## YB3O6 (space group Pca21)
r2SCAN+rVV10 results
total magnetic moment per atom: 0.0 μB/atom